[r²SCAN] Hf3Zr3IrSb2 (P-62m): electrons per atom (filled shells, Sb 5s) = 1.4, band centre from the Fermi level (filled shells, Sb 5s) = -10.33 eV, electrons per atom (filled shells, Sb 5p) = 3.6, band centre from the Fermi level (filled shells, Sb 5p) = -3.71 eV
[r2SCAN+rVV10] SrLa2GaN (P4/mmm): electrons per atom (filled shells, La 5d) = 1.9, band centre from the Fermi level (filled shells, La 5d) = -1.61 eV, electrons per atom (filled shells, La 4f) = 0.2, band centre from the Fermi level (filled shells, La 4f) = -1.73 eV, electrons per atom (filled shells, Ga 4s) = 1.4, band centre from the Fermi level (filled shells, Ga 4s) = -5.26 eV
[r2SCAN+rVV10] C14H12FeN2O6 (C2/c): electrons per atom (filled shells, C 2p) = 2.4, band centre from the valence band top (filled shells, C 2p) = -7.13 eV, electrons per atom (filled shells, O 2p) = 4.5, band centre from the valence band top (filled shells, O 2p) = -6.01 eV
[r²SCAN] Cs2KRuF6 (Fm-3m): electrons per atom (filled shells, F 2p) = 5.7, band centre from the valence band top (filled shells, F 2p) = -5.10 eV
[r²SCAN] Ca3Ir2Si3 (Cmcm): electrons per atom (filled shells, Ir 5d) = 8.3, band centre from the Fermi level (filled shells, Ir 5d) = -3.10 eV, electrons per atom (filled shells, Si 3p) = 3.2, band centre from the Fermi level (filled shells, Si 3p) = -2.94 eV
[r²SCAN] IrAs3O9 (P-1): electrons per atom (filled shells, O 2p) = 4.7, band centre from the valence band top (filled shells, O 2p) = -4.98 eV
[r2SCAN+U] NiGa2SnO6 (R3): electrons per atom (filled shells, Sn 5s) = 0.6, band centre from the valence band top (filled shells, Sn 5s) = -6.57 eV, electrons per atom (filled shells, Sn 5p) = 0.9, band centre from the valence band top (filled shells, Sn 5p) = -4.08 eV, electrons per atom (filled shells, O 2p) = 5.0, band centre from the valence band top (filled shells, O 2p) = -2.75 eV
[r2SCAN+rVV10] ScSI (Pmmn): electrons per atom (filled shells, Sc 3d) = 1.6, electrons per atom (filled shells, S 3p) = 4.8, band centre from the valence band top (filled shells, S 3p) = -2.52 eV, electrons per atom (filled shells, I 5p) = 5.3, band centre from the valence band top (filled shells, I 5p) = -1.60 eV
[r²SCAN] Hf2MoAu (P4/mmm): electrons per atom (filled shells, Hf 5d) = 3.0, band centre from the Fermi level (filled shells, Hf 5d) = -2.19 eV, electrons per atom (filled shells, Mo 4d) = 5.5, band centre from the Fermi level (filled shells, Mo 4d) = -1.67 eV, electrons per atom (filled shells, Au 5d) = 9.5, band centre from the Fermi level (filled shells, Au 5d) = -5.50 eV
[r²SCAN] V6MoRh5 (P2/m): electrons per atom (filled shells, V 3d) = 3.8, band centre from the Fermi level (filled shells, V 3d) = -2.22 eV, electrons per atom (filled shells, Mo 4d) = 5.4, band centre from the Fermi level (filled shells, Mo 4d) = -2.37 eV, electrons per atom (filled shells, Rh 4d) = 8.2, band centre from the Fermi level (filled shells, Rh 4d) = -3.63 eV
[r2SCAN+U] AgCu2InF8 (I-4): electrons per atom (filled shells, Ag 4d) = 9.9, band centre from the valence band top (filled shells, Ag 4d) = -0.57 eV, electrons per atom (filled shells, Cu 3d) = 9.1, band centre from the valence band top (filled shells, Cu 3d) = -4.54 eV, electrons per atom (filled shells, In 5s) = 0.4, band centre from the valence band top (filled shells, In 5s) = -7.30 eV
[r²SCAN] Mn2FeNiN (P4/mmm): electrons per atom (filled shells, N 2p) = 4.4, band centre from the Fermi level (filled shells, N 2p) = -6.49 eV
[r²SCAN] CaAu3Ge (I4mm): electrons per atom (filled shells, Au 5d) = 9.7, band centre from the Fermi level (filled shells, Au 5d) = -4.74 eV, electrons per atom (filled shells, Ge 4s) = 1.6, band centre from the Fermi level (filled shells, Ge 4s) = -9.09 eV, electrons per atom (filled shells, Ge 4p) = 3.4, band centre from the Fermi level (filled shells, Ge 4p) = -3.71 eV
[r²SCAN] MnPt6In (Fm-3m): electrons per atom (filled shells, In 5p) = 2.2, band centre from the Fermi level (filled shells, In 5p) = -4.87 eV
[r2SCAN+rVV10] AlSn4Se6 (P1): electrons per atom (filled shells, Al 3p) = 1.7, electrons per atom (filled shells, Sn 5s) = 1.8, band centre from the valence band top (filled shells, Sn 5s) = -6.23 eV, electrons per atom (filled shells, Sn 5p) = 1.8, electrons per atom (filled shells, Se 4p) = 4.5, band centre from the valence band top (filled shells, Se 4p) = -3.06 eV
[r²SCAN] ZnPdP2O7 (Imma): electrons per atom (filled shells, O 2p) = 4.9, band centre from the valence band top (filled shells, O 2p) = -5.32 eV